DFT results

| Formula | Case | Theory | Remark | Thermochemical threshold energy at 0 K [eV] |
|---|---|---|---|---|
| electron-induced loss of a singly charged chlorine cation from gas-phase MoHCl₄ leaving neutral MoHCl₃ and 2 free electrons | - | ωB97M-V//ωB97X-D3(BJ) | not checked against measurements | 15.17 |
| dissociation of an isolated LaCl₃(C₂H₄) molecule into LaCl₂(C₂H₄) and Cl⁻ upon capture of a free electron | - | CCSD(T)//ωB97X-D3(BJ) | not checked against measurements | 1.31 |
| dissociation of an isolated H₂NCH₂CH₂NH₂ molecule into NH₂CH₂CH₂NH and H⁻ upon capture of a free electron | parent molecule: ethylenediamine | r2SCAN-D4//ωB97X-D3(BJ) | not checked against measurements | 3.29 |
| gas-phase EI fragmentation pathway Ru(CO)(N₂) + e⁻ → [Ru(N₂)]⁺ + CO + 2e⁻ | - | ωB97M-V//ωB97X-D3(BJ) | not checked against measurements | 8.89 |
| gas-phase dissociative electron attachment e⁻ + BMe(NMe2)2 → B(NMe2)2⁻ + CH3 | - | r2SCAN-D4//ωB97X-D3(BJ) | not checked against measurements | 4.14 |
| SnCl(OH)⁺ + Cl + 2e⁻ channel in electron ionization of gaseous SnCl₂(OH) | - | B2GP-PLYP-D3(BJ)//ωB97X-D3(BJ) | not checked against measurements | 11.47 |
| the gas-phase dissociative electron attachment e⁻ + CuCl(C2H4) → CuCl⁻ + C2H4 | - | CCSD(T)//ωB97X-D3(BJ) | not checked against measurements | 0.47 |
| gas-phase dissociative ionization e⁻ + AsH2Ph → AsH2 + Ph⁺ + 2 e⁻ | - | ωB97M-V//ωB97X-D3(BJ) | not checked against measurements | 11.18 |